{"compound": "o-hafnium oxide", "space_group": "Pca2_1, No. 29", "system": "complex of a hydrogen interstitial and a lanthanum substitutional on hafnium (H_i–La_Hf), charge +1, spin 1/2, about C1 symmetry, nucleus: Hf with 7 O at 2.02 to 2.26 Å, 4.02 Å from the atom with the most spin", "method": "DFT-HSE06", "remark": "a lower, rearranged state exists; the electron may be partly the host's own", "spin density integrated over the atom's Voronoi cell [electrons]": 0.007, "integrated p spin density inside the atomic PAW sphere [electrons]": 0.002, "N_d↑ − N_d↓ in the atom's PAW sphere [electrons]": 0.003}
{"compound": "diamond cubic Si", "space_group": "Fd-3m", "system": "Te on Si's site next to Zn on Si's site, charge +1, spin 1/2, about Cs symmetry, nucleus: Si with 4 Si at 2.35 to 2.36 Å, 3.79 Å from the atom with the most spin, mean of 2 alike", "method": "DD-PBE0 on HSE06 geometries", "remark": "probably depends on the cell's size", "spin density integrated over the atom's Voronoi cell [electrons]": 0.018}
{"compound": "3C-silicon carbide", "system": "manganese substitutional on silicon (Mn_Si), 3C polytype, charge -1, spin 2, about Cs symmetry, nucleus: Si with 4 C at 1.82 to 1.89 Å, 3.11 Å from the atom with the most spin, mean of 2 alike", "method": "r2SCAN on HSE06 geometries", "spin density integrated over the atom's Voronoi cell [electrons]": 0.027}
{"compound": "monoclinic zirconia", "system": "complex of a chlorine substitutional on oxygen and an aluminum substitutional on zirconium (Cl_O–Al_Zr), charge -1, spin 1/2, on the O site with 3 Zr at a mean 2.09 Å, about C1 symmetry, nucleus: Al with 5 O at 1.82 to 2.03 Å and 1 Cl at 2.33 Å, part of the defect, 4.64 Å from the atom with the most spin", "method": "r2SCAN on HSE06 geometries", "spin density integrated over the atom's Voronoi cell [electrons]": 0.000}